HSE06 run on Pd-Cu-Zn compound PdCu4Zn5, (110) slab, about 8 Å thick, with magnesium in place of the outermost zinc finished: work function = 3.97 eV
BEEF-vdW run on VMoN2 (P-6m2), Sb substituting for V, 1 in 9 (remark: doubtful: it includes the strain energy of another functional's geometry) finished: energy of substitution = 6.41 eV
GGA-PBEsol run on ordered SnS1.5Se0.5, free-standing 2D crystal finished: ionisation energy = 6.46 eV
LDA run on Ca4H6BrCl (C2/m, No. 12) (remark: doubtful) finished: CBM effective mass = 0.73 m_0
rev-vdW-DF2 run on CoFePI (Pmm2, No. 25), free-standing 2D crystal, 1L nanosheet finished: cleaving energy = 0.60 J/m^2
HSE06 run on Sc-Rh-Ga compound ScRhGa5 (P4/mmm, No. 123), neutral vacant Ga site (12-fold site), supercell size: 28 atoms finished: N(E) within ~0.4 eV of E_F = 0.272 states/eV per atom
PBE0-1/3 run on Cs2MgSnS4 (I-42m) finished: calculated band gap = 4.91 eV
HSEsol run on CaYIr2Ga (Imm2), (100) surface, 10.1 Å film finished: N(E) within ~0.2 eV of E_F = 0.357 states/eV per atom
GGA-PBEsol run on KAuCl2 (potassium gold chloride) (C2/m, No. 12), (100)-oriented surface, 16.3 Å thick film finished: ionisation energy = 6.38 eV
r²SCAN run on PbSn2ZnS4 (lead tin zinc sulfide) (P1, No. 1), Ga on the Zn site, on 1 of 4 sublattice sites finished: cell parameter a = 3.919 Å, b lattice parameter = 6.995 Å, unit-cell parameter c = 8.032 Å, ⟨d⟩ from the doped site to its 4 NNs = 2.307 Å, volume change per atom = 0.127 %
PBE0 run on Al2BaSe2Te2 (Cccm, No. 66), neutral vacant Al site, supercell size: 28 atoms (remark: doubtful) finished: calculated widest band gap in the vicinity of the Fermi level = 1.558 eV
r²SCAN run on Ba3AsPS8 (P3m1, No. 156) finished: directional harmonic mean hole mass ⟨1/m_h*⟩⁻¹ = 0.819 m_0, median of the energy distribution of optical transitions = 6.707 eV
HSE06 run on InAlSe2 (Cc), Bi substituting for Se (site 2 of 2), 1 in 16 finished: calculated widest band gap in the vicinity of the Fermi level = 0.350 eV
LDA run on CdHgZnS3 (cadmium mercury zinc sulfide) (Pmm2, No. 25), neutral Zn-on-S antisite defect (next to 1 Cd, 2 Hg and 1 Zn), supercell size: 24 atoms (remark: doubtful: the k-points may have missed a band edge, or a crossing of bands) finished: calculated occupied-unoccupied gap = 0.099 eV
r²SCAN+rVV10 run on Mg3Sn5O8 (magnesium tin oxide) (P4mm, No. 99), Ga on the Sn site (site 1 of 4), on 1 of 10 sublattice sites finished: total spin magnetic moment of the cell = 1 μB, maximum local spin moment = 0.122 μB
r²SCAN run on Ti2CrCN2 (I4mm), neutral Cr vacancy, 30-atom cell (remark: not the ground state) finished: mean outward relaxation of the nearest neighbours around the defect = 0.112 Å, maximum change in position of a host atom = 0.140 Å
r²SCAN run on MnCuGa (P-62m) finished: cell parameter a = 7.070 Å, unit-cell parameter c = 2.817 Å, D_calc = 7.689 g/cm³, mean distance to the closest neighbouring atom = 2.534 Å, minimum atomic pair distance r_min = 2.490 Å
HSE06 run on Nb-Ru-Ni-Al compound NbRuNiAl (F-43m, No. 216), (110)-oriented surface, 8.6 Å thick film finished: N(E) within ~0.2 eV of E_F = 0.442 states/eV per atom
HSE06 run on CsLi2Sb (cesium lithium antimonide) (Pmmn, No. 59), (100)-oriented surface, 9.5 Å thick film finished: CBM depth below vacuum = 2.00 eV
LDA+SOC run on Co-Cu compound CoCu (P3m1, No. 156) finished: N(E) within ~0.4 eV of E_F = 0.816 states/eV per atom, maximum local spin moment = 1.585 μB, largest absolute orbital contribution to an atom's magnetic moment = 0.075 μB
r²SCAN run on La-Sc-Ni compound LaScNi10 (Pmmm, No. 47), neutral vacant Ni site (site 1 of 5), supercell size: 24 atoms finished: N(E) within ~0.4 eV of E_F = 0.926 states/eV per atom, spin polarization near the Fermi level = -51.94 %, total spin magnetic moment of the cell = 7.203 μB, maximum local spin moment = 0.561 μB
r²SCAN+D3(BJ)-ATM run on scheelite scandium orthovanadate, Li on the vanadium site, on 1 of 10 sublattice sites finished: total spin magnetic moment of the cell = 4 μB, maximum local spin moment = 0.751 μB
GGA-PBEsol run on ordered In0.5Ga0.5Sb (C222, No. 21) finished: N(E) within ~0.4 eV of E_F = 0.421 states/eV per atom
MACE-MPA-0 (machine-learned potential) run on Ni-Au-Cu compound Ni2AuCu (P4mm, No. 99), (110)-oriented surface, 3.8 Å thick film finished: surface energy σ = 1.46 J/m^2
GGA-PBEsol run on ordered InAs0.5Sb0.5 (100) surface (P4/nmm, No. 129), 8.5 Å thick film finished: surface energy σ = 0.39 J/m^2
r²SCAN-L run on Al3Au2PtTiZrHf (Pm, No. 6) finished: N(E) within ~0.4 eV of E_F = 0.471 states/eV per atom
PBEsol+DMFT run on Mn-Fe compound Mn2Fe (C2/m, No. 12) finished: largest local d moment surviving at long times in the paramagnet = 0.375 μB, largest instantaneous d-shell magnetic moment = 2.075 μB, quasiparticle mass enhancement 1/Z = 1.488
HSE06 run on V2TiMoO8 (vanadium titanium molybdenum oxide) (Cmm2, No. 35), (010)-oriented surface, 9.9 Å thick film finished: N(E) within ~0.2 eV of E_F = 0.091 states/eV per atom, spin polarization near the Fermi level = 100 %, maximum local spin moment = 1.560 μB
GGA-PBEsol run on ordered PdIn0.5Al0.5, (110) slab, about 9 Å thick, with zinc in place of the outermost aluminum (remark: doubtful) finished: N(E) within ~0.2 eV of E_F = 0.410 states/eV per atom
GGA-PBEsol run on NbTaSrBa3O9 (P3m1, No. 156) (remark: doubtful) finished: directional harmonic mean hole mass ⟨1/m_h*⟩⁻¹ = 1.819 m_0
r²SCAN run on MgS2 (magnesium sulfide) (R-3m, No. 166), (11-20)-oriented surface, 3.9 Å thick film finished: mean distance to the closest neighbouring atom = 2.197 Å, film thickness (nucleus to nucleus) = 2.341 Å, minimum atomic pair distance r_min = 2.096 Å
PET-OMat-S (machine-learned potential) run on Au-Ag-Ga compound Au5AgGa (P4/mmm, No. 123), neutral vacant Au site (12-fold site), 28-atom supercell, referenced to the pure elements finished: ΔE_f = 0.59 eV